{"compound": "layer of atomic O on the Ru(0001) surface", "system": "5.2 O atoms per nm²", "method": "rev-vdW-DF2", "remark": "this method missed its lab check on pure metals", "mean adsorption energy per O atom (O taken from gaseous H2O minus H2, negative if exothermic) [eV]": -0.44}
{"compound": "layer of atomic O on the Al/Ir-terminated IrAl(110) surface", "system": "5.9 O atoms per nm²", "method": "rev-vdW-DF2", "remark": "this method missed its lab check on pure metals", "mean adsorption energy per O atom (O taken from gaseous H2O minus H2, negative if exothermic) [eV]": -0.63}
{"compound": "layer of atomic O on the Si-terminated tetragonal MoSi2(112) surface", "system": "4.8 O atoms per nm²", "method": "RPBE on rescaled rev-vdW-DF2 geometries", "remark": "the same calculation in rev-vdW-DF2 missed its lab check on pure metals", "mean adsorption energy per O atom (O taken from gaseous H2O minus H2, negative if exothermic) [eV]": -0.69}
{"compound": "layer of atomic O on the Rh(111) surface", "system": "10.6 O atoms per nm²", "method": "rev-vdW-DF2", "remark": "this method missed its lab check on pure metals", "mean adsorption energy per O atom (O taken from gaseous H2O minus H2, negative if exothermic) [eV]": 0.65}
{"compound": "layer of atomic O on the Si-terminated IrSi(011) surface", "system": "axes b < a < c, 5.1 O atoms/nm²", "method": "RPBE on rescaled rev-vdW-DF2 geometries", "remark": "the same calculation in rev-vdW-DF2 missed its lab check on pure metals; the layer reconstructs the surface, and other reconstructions may be lower; metastable, as a structure with a displaced host atom lies lower", "mean adsorption energy per O atom (O taken from gaseous H2O minus H2, negative if exothermic) [eV]": 0.16}
{"compound": "layer of atomic O on the Al/Co-terminated CoAl(110) surface", "system": "10.3 O atoms per nm²", "method": "BEEF-vdW on rescaled rev-vdW-DF2 geometries", "remark": "the same calculation in rev-vdW-DF2 missed its lab check on pure metals; magnetic, but relaxed without spin", "mean adsorption energy per O atom (O taken from gaseous H2O minus H2, negative if exothermic) [eV]": -0.85}
{"compound": "layer of atomic O on the Cu(111) surface", "system": "5.9 O atoms per nm²", "method": "r²SCAN+rVV10 on rescaled rev-vdW-DF2 geometries", "remark": "the same calculation in rev-vdW-DF2 missed its lab check on pure metals", "mean adsorption energy per O atom (O taken from gaseous H2O minus H2, negative if exothermic) [eV]": 0.66}
{"compound": "layer of atomic O on the Ni/Si-terminated NiSi(111) surface", "system": "axes b < a < c, 5.2 O atoms/nm²", "method": "rev-vdW-DF2", "remark": "this method missed its lab check on pure metals; the layer reconstructs the surface, and other reconstructions may be lower", "mean adsorption energy per O atom (O taken from gaseous H2O minus H2, negative if exothermic) [eV]": -1.09}
{"compound": "layer of atomic O on the Al-terminated θ-CuAl2(001) surface", "system": "5.5 O atoms per nm²", "method": "BEEF-vdW on rescaled rev-vdW-DF2 geometries", "remark": "the same calculation in rev-vdW-DF2 missed its lab check on pure metals", "mean adsorption energy per O atom (O taken from gaseous H2O minus H2, negative if exothermic) [eV]": -2.24}
{"compound": "layer of atomic O on the Al/Sc-terminated Al3Sc(111) surface", "system": "4.6 O atoms per nm²", "method": "r²SCAN+rVV10 on rescaled rev-vdW-DF2 geometries", "remark": "the same calculation in rev-vdW-DF2 missed its lab check on pure metals", "mean adsorption energy per O atom (O taken from gaseous H2O minus H2, negative if exothermic) [eV]": -2.45}
{"compound": "layer of atomic O on the Si-terminated NiSi2(111) surface", "system": "5.9 O atoms per nm²", "method": "BEEF-vdW on rescaled rev-vdW-DF2 geometries", "remark": "the same calculation in rev-vdW-DF2 missed its lab check on pure metals; the layer reconstructs the surface, and other reconstructions may be lower; metastable, as a structure with a displaced host atom lies lower", "mean adsorption energy per O atom (O taken from gaseous H2O minus H2, negative if exothermic) [eV]": -0.40}
{"compound": "layer of atomic O on the Si-terminated NbSi2(10-12) surface", "system": "4.9 O atoms per nm²", "method": "r²SCAN+rVV10 on rescaled rev-vdW-DF2 geometries", "remark": "the same calculation in rev-vdW-DF2 missed its lab check on pure metals", "mean adsorption energy per O atom (O taken from gaseous H2O minus H2, negative if exothermic) [eV]": -1.51}